{"compound": "substrate-free ultrathin HfO2 film (polar orthorhombic Pmn21 parent phase, (011) orientation, 5 cation layers)", "system": "indexed on a 3.4 × 5.1 × 3.8 Å cell, with 2 H2O taken up on each face per 43 Å² cell, faces named by its polarization as cut", "method": "PBEsol on r2SCAN+rVV10 geometries", "remark": "the same calculation in r2SCAN+rVV10 missed its lab check; the film left that phase as it relaxed, and what it became depends on the search; rough, as the bare film leaves this phase", "reaction energy per H2O taken up by the bare film (negative if exothermic) [eV]": -1.379}
{"compound": "polar o-phase (Pca21) Hf0.5Zr0.5O2 (001) film with 12 layers of metal ions and vacuum on both sides", "system": "polarization along the c axis, alternating Hf/Zr layers, OH⁻ added to the positive side and H⁺ to the negative side, 1 of each per 26 Å² surface cell", "method": "one-shot HSE06 on r2SCAN+rVV10 orbitals and geometries", "remark": "not checked against measurements; rough, as the bare film leaves this phase", "ΔE per surface charge pair added by H2O uptake, vs. the bare slab (negative if favorable) [eV]": -0.894}
{"compound": "polar o-phase (Pca21) ZrO2 (011) film with 8 layers of metal ions and vacuum on both sides", "system": "polar axis ∥ c, 1×2 cell (76 Å²), F⁻ added on the (+) face and O→F substitution on the (−) face, 1 each per cell", "method": "LDA on r2SCAN+rVV10 geometries", "remark": "not checked against measurements; includes the effect of the field from its faces' net charge; it may have no barrier to the lower form; rough, as the bare film leaves this phase; only metastable", "surface charge-pair formation energy E_f with respect to the clean film (per pair, HF in, H2O out, favorable if negative) [eV]": -0.383}
{"compound": "4-cation-layer free-standing (0001) slab of hexagonal wurtzite ZnO (P63mc)", "system": "2×2 cell, with 1 × (O²⁻ added on the positive face and O²⁻ taken off on the negative face) per 36 Å² cell", "method": "HSE06 on r2SCAN+rVV10 geometries", "remark": "not checked against measurements; rough, as the bare film leaves this phase", "ΔE per added surface charge pair vs. the bare slab (ΔE < 0 is favorable) [eV]": 1.402}